{"formula": "Nb₄RuRhAl₆", "sg": "#164", "xc": "r²SCAN", "remark": "doubtful: the average over energy may be far from the value at the Fermi level itself, and can even change the other way", "N(E) within ~0.4 eV of EF [states/eV per atom]": 0.581}
{"formula": "Hf₂TiN₃", "sg": "#11", "case": "O incorporated on the N sublattice (next to 5 Hf and 1 Ti), on 1 of 12 sublattice sites", "xc": "HSEsol", "N(E) within ~0.4 eV of EF [states/eV per atom]": 0.296}
{"formula": "Pt5Se8Te2", "sg": "P3m1", "xc": "LDA", "N(E) within ~0.4 eV of EF [states/eV per atom]": 0.335}
{"formula": "ScFeIn₅", "sg": "#47", "xc": "LDA", "N(E) within ~0.4 eV of EF [states/eV per atom]": 0.530, "highest spin moment of any atom [μ_B]": 1.905}
{"formula": "beta-molybdenum digermanide", "xc": "mBEEF", "N(E) within ~0.4 eV of EF [states/eV per atom]": 0.199}
{"formula": "ZrMoSi", "sg": "#62", "case": "Au incorporated on the Mo sublattice, Au doping level: 12.5%", "xc": "GGA-PBEsol", "N(E) within ~0.4 eV of EF [states/eV per atom]": 0.488}
{"formula": "Ba₂Au₃Zn₄Ge", "sg": "#115", "case": "Ag incorporated on the Au sublattice (5-fold site), Ag doping level: 16.7%", "xc": "BLYP", "N(E) within ~0.4 eV of EF [states/eV per atom]": 0.452}
{"formula": "Ti₆O", "sg": "#12", "xc": "WC", "N(E) within ~0.4 eV of EF [states/eV per atom]": 0.916}
{"formula": "SnSi₃CGe₃", "sg": "#160", "case": "Ga incorporated on the Sn sublattice, on 1 of 4 sublattice sites", "xc": "LDA", "N(E) within ~0.4 eV of EF [states/eV per atom]": 0.110}
{"formula": "Zr₃Se₄Te₂", "case": "S incorporated on the Te sublattice in a sheet, S doping level: 25%", "xc": "GGA-PBEsol", "N(E) within ~0.4 eV of EF [states/eV per atom]": 0.209}
{"formula": "K₂Ni₄TeSe₃", "sg": "#38", "xc": "LDA", "N(E) within ~0.4 eV of EF [states/eV per atom]": 0.939}
{"formula": "Ta2Si", "sg": "I4/mcm", "case": "Ag substituting for Si, 1 in 8", "xc": "r²SCAN", "N(E) within ~0.4 eV of EF [states/eV per atom]": 0.558}
{"formula": "B11 TiAu", "sg": "P4/nmm", "case": "As substituting for Au, 1 in 16", "xc": "GGA-PBEsol", "N(E) within ~0.4 eV of EF [states/eV per atom]": 0.604}
{"formula": "Heusler MnCo₂Sb", "sg": "#225", "xc": "GGA-PBEsol", "N(E) within ~0.4 eV of EF [states/eV per atom]": 0.715, "spin polarization near the Fermi level [%]": -39.27, "highest spin moment of any atom [μ_B]": 3.413}
{"formula": "PtPd₂Ni₅Si₄", "sg": "#6", "case": "As incorporated on the Si sublattice (next to 5 Ni, 2 Pd and 2 Pt), on 1 of 8 sublattice sites", "xc": "vdW-DF-cx", "N(E) within ~0.4 eV of EF [states/eV per atom]": 0.258}
{"formula": "YPt2Al3", "sg": "P6/mmm", "xc": "rev-vdW-DF2", "N(E) within ~0.4 eV of EF [states/eV per atom]": 0.397}